DFT results

Formula	Symmetry	System	Method	Remark	Result	experimental value
YPd2Bi	Fm-3m	compare: mixture	RPBE against the same mixture	-	energy in RPBE above the mixture of its competing phases 69 meV per atom	-
Mg₂ZnF₆	P321	-	r2SCAN	-	formation energy -3.40 eV/atom	-
BiSn2Te4	R-3m	-	PBEsol	-	formation energy -0.22 eV/atom	-
CsPdCl₃	Ibam	-	r²SCAN+rVV10	-	density 3.86 g/cm³; energy above competing phases 48 meV/atom; cohesive energy 3.22 eV/atom	-
tetragonal diiron boride	-	-	phonons alone in PBEsol, with the spins held in order, at 300 K	-	phonon-limited resistivity at 300 K 16.55 μΩ cm; phonon-limited mean free path of electrons at 300 K 6.5 nm	resistivity = 38 μΩ cm (293 K)
MgHgCd	I4mm	-	r2SCAN	-	density 8.76 g/cm³; energy above competing phases 43 meV/atom; cohesive energy 1.19 eV/atom; states at Fermi level 0.25 per eV per atom	-
L12 LaPd₃	-	-	PBEsol	-	resistivity at 300 K of a square wire 8 nm wide 16.5 μΩ cm	-
LuWN3	Pna21	-	r²SCAN+rVV10	-	density 11.51 g/cm³; energy above competing phases -55 meV/atom; cohesive energy 6.71 eV/atom	-
defect chalcopyrite HgAl₂S₄	-	-	HSE06+D3	-	calculated band gap 3.38 eV	-
CaCu₂	Imma	-	r2SCAN	-	root-mean-square Fermi velocity 7.18 10⁵ m/s; difference between the highest and the lowest plasma frequency in r2SCAN 1.05 eV	-
LiNb2O5	Cmcm	-	r2SCAN	-	density 4.52 g/cm³; energy above competing phases 50 meV/atom; cohesive energy 6.33 eV/atom; states at Fermi level 0.14 per eV per atom	-
Li4Zn5Si3	P-6m2	-	r²SCAN+rVV10	-	formation energy -0.13 eV/atom	-
KPdH2	Cmcm	-	r2SCAN	-	density 3.64 g/cm³; energy above competing phases 85 meV/atom; cohesive energy 2.63 eV/atom; states at Fermi level 0.39 per eV per atom	-
LuThP₂	P4/mmm	-	r2SCAN	-	volume 23.5 Å³/atom	-
NaSr₃BiO₆	R3̄c	-	r2SCAN	-	formation energy -2.33 eV/atom	-
TlSbF₄	P2₁/m	-	HSE06	without LO-TO splitting	highest zone-center phonon frequency 536 cm-1	-